Within r²SCAN+rVV10, antipolar orthorhombic (Pbca) HfO2 (clamped to the polar phase's (001) plane at -3% biaxial strain, in its own lowest orientation) is found to have a mean Bader charge of Hf of 2.73 e and a mean Bader charge of O of -1.36 e.